First-principles data

rev-vdW-DF2//PBE0-D3(BJ) predicts that the gas-phase reaction HCHO → CO + H2 (remark: not checked against measurements) has an enthalpy change for the reaction at 298 K of 16.8 kJ/mol.
r²SCAN+rVV10 gives TiF₄ on clean Ge(100)-p(2×2) with buckled dimers (coverage 0.78 per nm², intact) a shortest Ti-Ge bond length between adsorbate and surface of 2.78 Å, a shortest F-Ge bond length between adsorbate and surface of 2.05 Å and a largest change in d(Ti–F) from the free to the adsorbed molecule of 0.199 Å.